First-principles data

Task: estimate the HSE06-D3(BJ)//r2SCAN+rVV10 result for the reaction N-H* + MoCl5 → N-MoCl4* + HCl at a full inhibitor layer of CF3C2H4SH (bound by CF3C2H4SH + NH2* → C3H4SF3* + NH3; 3.4 per nm²) on a-Si3N4 surface bearing 4.3 NH2 groups and 4.3 NH groups per nm² (1.16 nm² cell) (remark: not checked against measurements; from a constrained structure, not a true saddle; its edge-sharing tetrahedra may be unusually reactive; one patch of a glass that a learned potential made; the slab has a lower form).
Answer: apparent activation energy relative to the separated reactants 0.47 eV, Ea from the adsorbed state 1.07 eV and change in transition-state energy due to the inhibitor (inhibited − uninhibited, most favorable site on each) 1.74 eV

Q: What does rev-vdW-DF2//r2SCAN+rVV10 give for the reaction O-[C3H9Si]* + MoOF4 → O-MoOF3* + [C3H9Si]F at a full inhibitor layer of (dimethylamino)trimethylsilane (bound by SiMe3(NMe2) + H* → SiC3H9* + C2H7N; 2.8 per nm²) on amorphous SiO2 with 4.1 OH per 100 Å² of surface (1.45 nm² cell) (remark: not checked against measurements; an unconfirmed saddle; one patch of a glass that a learned potential made; the slab has a lower form)?
A: The apparent activation energy relative to the separated reactants is 0.83 eV and the Ea from the adsorbed state is 1.22 eV.

Task: estimate the optB88-vdW//r2SCAN+rVV10 result for the reaction [C5H7O2]* + Ru(chd)(CO)3 → [C5H7O2]Ru(chd)(CO)2* + CO (Ru(chd)(CO)3 = tricarbonyl(1,3-cyclohexadiene)ruthenium) at a full inhibitor layer of acetylacetone (enol) (bound by Hacac → C5H7O2* + ½ H2; 2.5 per nm²) on Ru (0001), bare (1.57 nm² cell) (remark: not checked against measurements; an unconfirmed saddle).
Answer: apparent activation energy relative to the separated reactants 0.89 eV and Ea from the adsorbed state 1.80 eV

Q: What does optB88-vdW//r2SCAN+rVV10 give for the reaction [C5H7O2]* + Mo(MeCp)(CO)2(NO) → [C5H7O2]Mo(MeCp)(CO)(NO)* + CO (Mo(MeCp)(CO)2(NO) = dicarbonyl(methylcyclopentadienyl)(nitrosyl)molybdenum) at a full inhibitor layer of acetylacetone (enol) (bound by Hacac → C5H7O2* + ½ H2; 3.4 per nm²), less one molecule per cell, on bare TiN(100) (1.78 nm² cell) (remark: not checked against measurements; an unconfirmed saddle)?
A: The apparent activation energy relative to the separated reactants is 1.30 eV and the Ea from the adsorbed state is 2.01 eV.